Ni₅CuAl₄ (P4/mmm, tetragonal)
functional: r²SCAN
density of states N(E) averaged over approximately EF ± 0.2 eV: 0.447 states/eV per atom

RhIn (P6₃/mmc, hexagonal), lattice fixed to that of PdIn
functional: HSE06
density of states N(E) averaged over approximately EF ± 0.2 eV: 0.442 states/eV per atom

YNi₄In (F4̄3m, cubic)
functional: PBEsol
density of states N(E) averaged over approximately EF ± 0.2 eV: 0.695 states/eV per atom
Voigt–Reuss–Hill shear modulus: 61.16 GPa
aggregate Young's modulus Y (VRH): 161.8 GPa
single-crystal elastic constant C11: 215.9 GPa
single-crystal elastic constant C12: 120.0 GPa
single-crystal elastic constant C44: 71.94 GPa

La2IrTe (R-3m)
functional: r²SCAN
density of states N(E) averaged over approximately EF ± 0.2 eV: 0.648 states/eV per atom
average Fermi velocity: 4.151 10⁵ m/s

MgAg₂PbS₄ (P4̄2m, tetragonal)
functional: mBEEF
density of states N(E) averaged over approximately EF ± 0.2 eV: 0.168 states/eV per atom

CuPd2In3 (P-3m1)
functional: LDA
density of states N(E) averaged over approximately EF ± 0.2 eV: 0.247 states/eV per atom

Y₄NiCu₃ (P4/mmm, tetragonal)
functional: TM
density of states N(E) averaged over approximately EF ± 0.2 eV: 0.710 states/eV per atom

LiIrBi₂O₆ (R3, rhombohedral), under biaxial strain of -3.6% in the (112̄0) plane, other dimensions fixed
functional: r²SCAN
density of states N(E) averaged over approximately EF ± 0.2 eV: 0.454 states/eV per atom
energy relative to the unstrained structure: 19.95 meV per atom
average in-plane normal stress (+ tensile, − compressive): -7.603 GPa

CuSn2 (C2/m)
functional: PBEsol
density of states N(E) averaged over approximately EF ± 0.2 eV: 0.367 states/eV per atom
direction-averaged ωp: 7.882 eV
direction-averaged resistivity scaling figure of merit (ρ0λ): 9.126 10⁻¹⁶ Ω m²

TiAuB (Cmcm, orthorhombic)
functional: r2SCAN+SOC
density of states N(E) averaged over approximately EF ± 0.2 eV: 0.341 states/eV per atom

Ga₂NSb (Pmc2₁, orthorhombic)
functional: r2SCAN+D3(BJ)-ATM
density of states N(E) averaged over approximately EF ± 0.2 eV: 0.173 states/eV per atom

Mg3Y3ZnSi2 (P-62m)
functional: WC
density of states N(E) averaged over approximately EF ± 0.2 eV: 0.511 states/eV per atom

Cu3Ag (I4/mmm), on the lattice of Cu3In
functional: optB88-vdW
density of states N(E) averaged over approximately EF ± 0.2 eV: 0.306 states/eV per atom
average Fermi velocity: 10.93 10⁵ m/s

Ba₂TaSnO₆ (Fm3̄m, cubic)
functional: PBEsol
density of states N(E) averaged over approximately EF ± 0.2 eV: 0.199 states/eV per atom
Voigt–Reuss–Hill shear modulus: 65.03 GPa
aggregate Young's modulus Y (VRH): 169.1 GPa
single-crystal elastic constant C11: 252.9 GPa
single-crystal elastic constant C12: 84.67 GPa
single-crystal elastic constant C44: 54.69 GPa

YScPt (P4/nmm, tetragonal)
functional: rMS-RPBEl
density of states N(E) averaged over approximately EF ± 0.2 eV: 1.700 states/eV per atom

ordered Y₂As₀.₅Sb₀.₅Bi (P2/m, monoclinic), lattice fixed to that of Sc₄AsSbBi₂
functional: TM
density of states N(E) averaged over approximately EF ± 0.2 eV: 0.158 states/eV per atom